DFT results

1. cubic Y2O3 (Ia-3), Al on Y's site, on the Y site with 6 O neighbours at a mean 2.28 Å, net spin 0 μB at charge 0 and 1 μB at charge -1: r²SCAN (remark: the carrier changes its orbital on the way; the host also self-traps holes; such barriers missed their lab check, and real ones can be far lower) hole capture barrier E_b (classical, CCD, initial charge state q = -1) 2.46 eV
2. alpha-GaN, Ca_Ga-Si_Ga complex, net spin 1 μB at charge +1 and 0 μB at charge 0: HSE (remark: such barriers missed their lab check, and real ones can be far lower) classical thermal barrier for electron capture from the 1D configuration-coordinate model, starting charge state +1 2.09 eV, hole capture barrier E_b (classical, CCD, initial charge state q = 0) 0.05 eV
3. baddeleyite-type HfO2, Ti_Hf-Li_i complex, net spin 1 μB at charge 0 and 2 μB at charge -1: HISS (remark: from an extrapolated curve; such barriers missed their lab check, and real ones can be far lower) classical thermal barrier for electron capture from the 1D configuration-coordinate model, starting charge state 0 0.00 eV
4. wurtzite ZnO (P6_3mc, no. 186), Sn_Zn-H_i complex, net spin 0 μB at charge +3 and 1 μB at charge +2, in a metastable form at charge +3: r²SCAN (remark: one charge is never the lowest (negative U); the pair isn't bound at some charges; one vibration describes it poorly; such barriers missed their lab check, and real ones can be far lower) hole capture barrier E_b (classical, CCD, initial charge state q = +2) 0.89 eV
5. rutile TiO2 (P42/mnm), Co on Ti's site, net spin 4 μB at charge -1 and 3 μB at charge -2: HISS (remark: the spin is unsure; depends on the cell's size; the host also self-traps holes; such barriers missed their lab check, and real ones can be far lower) hole capture barrier E_b (classical, CCD, initial charge state q = -2) 0.12 eV, nonradiative hole capture barrier in the Marcus approximation, charge state -2 before capture 0.13 eV
6. hexagonal La2O3 (P-3m1), Sb on La's site, net spin 0 μB at charge +2 and 1 μB at charge +1, in a metastable form at charge +2: HSE (remark: one charge is never the lowest (negative U); the host also self-traps holes; such barriers missed their lab check, and real ones can be far lower) hole capture barrier E_b (classical, CCD, initial charge state q = +1) 0.10 eV, nonradiative hole capture barrier in the Marcus approximation, charge state +1 before capture 0.01 eV
7. alpha-quartz SiO2 (P3221), F on O's site next to Sn on Si's site, net spin 1 μB at charge 0 and 0 μB at charge -1, in a metastable form at charge 0: DD-r²SCAN (remark: it has rearranged away from the named sites; one vibration describes it poorly; such barriers missed their lab check, and real ones can be far lower) classical thermal barrier for electron capture from the 1D configuration-coordinate model, starting charge state 0 2.02 eV, electron capture barrier from Marcus theory (initial charge state 0) 1.43 eV
8. wurtzite AlN (P6_3mc, no. 186), K_Al center, net spin 0 μB at charge +2 and 1 μB at charge +1: HSE (remark: the spin is unsure; may be a broken-symmetry spin state; the carrier changes its orbital on the way; such barriers missed their lab check, and real ones can be far lower) hole capture barrier E_b (classical, CCD, initial charge state q = +1) 0.01 eV, nonradiative hole capture barrier in the Marcus approximation, charge state +1 before capture 0.00 eV
9. 4H-SiC, C_Si-V_Si complex, on the hexagonal site of Si and the quasi-cubic site of Si, net spin 0 μB at charge 0 and 1 μB at charge -1, in a metastable form at charge -1: r²SCAN (remark: the spin is unsure; may be a broken-symmetry spin state; from an extrapolated curve; such barriers missed their lab check, and real ones can be far lower) classical thermal barrier for electron capture from the 1D configuration-coordinate model, starting charge state 0 1.42 eV
10. rutile GeO2 (P4_2/mnm, no. 136), V_Ge center, net spin 2 μB at charge 0 and 1 μB at charge -1: DD-r²SCAN (remark: the same atoms are lower as another defect; such barriers missed their lab check, and real ones can be far lower) classical thermal barrier for electron capture from the 1D configuration-coordinate model, starting charge state 0 0.25 eV, electron capture barrier from Marcus theory (initial charge state 0) 0.36 eV, hole capture barrier E_b (classical, CCD, initial charge state q = -1) 0.44 eV, nonradiative hole capture barrier in the Marcus approximation, charge state -1 before capture 0.18 eV
11. rhombohedral AlLaO3 (R-3c, no. 167), V_Al center, net spin 2 μB at charge +1 and 1 μB at charge 0, in a metastable form at charge 0: HISS (remark: the same atoms are lower as another defect; the carrier changes its orbital on the way; from an extrapolated curve; such barriers missed their lab check, and real ones can be far lower) classical thermal barrier for electron capture from the 1D configuration-coordinate model, starting charge state +1 1.63 eV, hole capture barrier E_b (classical, CCD, initial charge state q = 0) 0.01 eV
12. ZnGaInO4 (P2/m, no. 10), Sn_In-Zn_Ga complex, with its cations ordered, on the In site with 6 O neighbours at a mean 2.19 Å, net spin 1 μB at charge +1 and 0 μB at charge 0: HISS (remark: such barriers missed their lab check, and real ones can be far lower) classical thermal barrier for electron capture from the 1D configuration-coordinate model, starting charge state +1 0.62 eV, electron capture barrier from Marcus theory (initial charge state +1) 0.79 eV, hole capture barrier E_b (classical, CCD, initial charge state q = 0) 0.01 eV, nonradiative hole capture barrier in the Marcus approximation, charge state 0 before capture 0.02 eV
13. Si2N2O (Cmc21), O on N's site, net spin 0 μB at charge -1 and 1 μB at charge -2, in a metastable form at charge -1: r²SCAN (remark: one charge is never the lowest (negative U); such barriers missed their lab check, and real ones can be far lower) classical thermal barrier for electron capture from the 1D configuration-coordinate model, starting charge state -1 0.39 eV
14. zinc-blende GaSb (F-43m), vacancy of Ga, net spin 2 μB at charge -1 and 1 μB at charge -2: DD-r²SCAN (remark: the spin is unsure; depends on the cell's size; from an extrapolated curve; such barriers missed their lab check, and real ones can be far lower) classical thermal barrier for electron capture from the 1D configuration-coordinate model, starting charge state -1 0.34 eV, hole capture barrier E_b (classical, CCD, initial charge state q = -2) 0.49 eV
15. tetragonal TiSrO3 (I4/mcm, no. 140), V_Ti center, net spin 1 μB at charge -1 and 0 μB at charge -2, in a metastable form at charge -2: DD-r²SCAN (remark: one charge is never the lowest (negative U); depends on the cell's size; may include a distortion of the host itself; such barriers missed their lab check, and real ones can be far lower) classical thermal barrier for electron capture from the 1D configuration-coordinate model, starting charge state -1 0.01 eV, electron capture barrier from Marcus theory (initial charge state -1) 0.01 eV, nonradiative hole capture barrier in the Marcus approximation, charge state -2 before capture 0.04 eV
16. beta-Ga2O3 (C2/m, no. 12), Mg_Ga-V_Ga complex, on the Ga site with 4 O neighbours at a mean 1.84 Å and the Ga site with 4 O neighbours at a mean 1.84 Å, net spin 2 μB at charge +2 and 1 μB at charge +1: r²SCAN (remark: the same atoms are lower as another defect; one charge would lose its carrier to a band; the host also self-traps holes; from an extrapolated curve; such barriers missed their lab check, and real ones can be far lower) hole capture barrier E_b (classical, CCD, initial charge state q = +1) 0.30 eV, nonradiative hole capture barrier in the Marcus approximation, charge state +1 before capture 0.30 eV
17. m-ZrO2, Fe_Zr center, net spin 4 μB at charge 0 and 5 μB at charge -1: DD-r²SCAN (remark: the spin is unsure; such barriers missed their lab check, and real ones can be far lower) classical thermal barrier for electron capture from the 1D configuration-coordinate model, starting charge state 0 2.30 eV
18. BN (F-43m, no. 216), Mn_B center, net spin 2 μB at charge +2 and 1 μB at charge +1: r²SCAN (remark: such barriers missed their lab check, and real ones can be far lower) hole capture barrier E_b (classical, CCD, initial charge state q = +1) 0.01 eV, nonradiative hole capture barrier in the Marcus approximation, charge state +1 before capture 0.01 eV
19. bixbyite In2O3 (Ia-3), Te on O's site, net spin 1 μB at charge +3 and 0 μB at charge +2, in a metastable form at charge +2: HISS (remark: it has rearranged away from the named sites; one charge is never the lowest (negative U); the host also self-traps holes; from an extrapolated curve; such barriers missed their lab check, and real ones can be far lower) hole capture barrier E_b (classical, CCD, initial charge state q = +2) 0.28 eV
20. diamond cubic Si (Fd-3m, no. 227), Bi_Si-Sb_Si complex, net spin 1 μB at charge +1 and 0 μB at charge 0: HSE (remark: it has rearranged away from the named sites; the pair isn't bound at some charges; one vibration describes it poorly; from an extrapolated curve; such barriers missed their lab check, and real ones can be far lower) classical thermal barrier for electron capture from the 1D configuration-coordinate model, starting charge state +1 0.00 eV, electron capture barrier from Marcus theory (initial charge state +1) 0.00 eV, nonradiative hole capture barrier in the Marcus approximation, charge state 0 before capture 0.18 eV
21. MgO (Fm-3m, no. 225), Ga_Mg center, net spin 1 μB at charge 0 and 0 μB at charge -1: HSE (remark: one charge is never the lowest (negative U); such barriers missed their lab check, and real ones can be far lower) classical thermal barrier for electron capture from the 1D configuration-coordinate model, starting charge state 0 0.01 eV, electron capture barrier from Marcus theory (initial charge state 0) 0.01 eV
22. alpha-Al2O3, Hg_Al center, net spin 0 μB at charge -1 and 1 μB at charge -2: r²SCAN (remark: from an extrapolated curve; such barriers missed their lab check, and real ones can be far lower) classical thermal barrier for electron capture from the 1D configuration-coordinate model, starting charge state -1 0.06 eV, electron capture barrier from Marcus theory (initial charge state -1) 0.07 eV
23. cassiterite (SnO2), C_O center, net spin 1 μB at charge +3 and 0 μB at charge +2: r²SCAN (remark: it has rearranged away from the named sites; the same atoms are lower as another defect; one vibration describes it poorly; from an extrapolated curve; such barriers missed their lab check, and real ones can be far lower) classical thermal barrier for electron capture from the 1D configuration-coordinate model, starting charge state +3 0.50 eV, electron capture barrier from Marcus theory (initial charge state +3) 0.19 eV, nonradiative hole capture barrier in the Marcus approximation, charge state +2 before capture 0.04 eV
24. ordered Hf0.5Zr0.5O2 (Pc, no. 7), Ag_Hf center, net spin 1 μB at charge -2 and 0 μB at charge -3: DD-r²SCAN (remark: such barriers missed their lab check, and real ones can be far lower) classical thermal barrier for electron capture from the 1D configuration-coordinate model, starting charge state -2 1.00 eV, electron capture barrier from Marcus theory (initial charge state -2) 0.98 eV